NaCuSe in P4/nmm, +0.8% biaxial strain in the (110) plane
functional: DFT (PBE)
lowest zone-centre optic mode frequency (negative when imaginary): 42.69 cm-1

MgCl2 in Pmma
functional: PBE+D3(BJ)
lowest zone-centre optic mode frequency (negative when imaginary): 78.64 cm-1
average high-frequency dielectric constant: 2.897
long-wavelength index of refraction (isotropic average): 1.702
experiment: MgCl2 (hexagonal): refractive index 1.59 (at 589 nm, lower of two listed values)

hexagonal InGaO3 in P63/mmc, no. 194
functional: PET-OMat-S (machine-learned potential)
lowest zone-centre optic mode frequency (negative when imaginary): 81.28 cm-1

Ta3NbC4 in Pm-3m, +0.8% biaxial strain in the (001) plane
functional: SevenNet-l3i5 (machine-learned potential)
lowest zone-centre optic mode frequency (negative when imaginary): 90.60 cm-1

Be in P63/mmc, +1.6% biaxial strain in the (0001) plane
functional: revPBE
lowest zone-centre optic mode frequency (negative when imaginary): 452.9 cm-1

orthorhombic ordered Mg0.25Zn0.75O in Pmm2, no. 25, -2% equibiaxial strain in (001)
functional: rigid-ion Morse (force field)
lowest zone-centre optic mode frequency (negative when imaginary): 84.48 cm-1

hexagonal CdS
functional: AM05
lowest zone-centre optic mode frequency (negative when imaginary): 46.83 cm-1

monoclinic ScInAlN3 in Cm, no. 8
functional: PET-MAD-S 1.6+D3(BJ) (machine-learned potential)
lowest zone-centre optic mode frequency (negative when imaginary): 40.18 cm-1

tetragonal SbGaAs2 in P-4m2, no. 115
functional: PET-MAD-S 1.6 (machine-learned potential)
lowest zone-centre optic mode frequency (negative when imaginary): 47.11 cm-1

hexagonal ordered W0.5Mo0.5Se2 in P-6m2, no. 187, -1% equibiaxial strain in (0001)
functional: rev-vdW-DF2
lowest zone-centre optic mode frequency (negative when imaginary): 24.44 cm-1

WMoS2Se2 in R3m, at 2 GPa
functional: PBE+D3(BJ)
lowest zone-centre optic mode frequency (negative when imaginary): 37.35 cm-1

CsInO2 in P63/mmc, at 4 GPa
functional: DFT (PBEsol)
lowest zone-centre optic mode frequency (negative when imaginary): 48.55 cm-1
average high-frequency dielectric constant: 4.675
long-wavelength index of refraction (isotropic average): 2.162
ne − no: -0.064

MoSSe, 2D form, -3% equibiaxial in-plane strain
functional: PET-OMat-S (machine-learned potential)
lowest zone-centre optic mode frequency (negative when imaginary): 137.1 cm-1

trigonal Ag2PbAsI in P3m1, no. 156, -1.5% equibiaxial strain in (0001)
functional: DFT (PBEsol)
lowest zone-centre optic mode frequency (negative when imaginary): 35.33 cm-1

SnSiO4 in Cmmm, +3% biaxial strain in the (001) plane, other dimensions held
functional: rigid-ion Morse (force field)
lowest zone-centre optic mode frequency (negative when imaginary): -238.6 cm-1

alpha-NaAlO2 in R-3m, no. 166, cell parameters taken from CuAlO2
functional: DFT (PBE)
lowest zone-centre optic mode frequency (negative when imaginary): -241.0 cm-1
average high-frequency dielectric constant: 3.235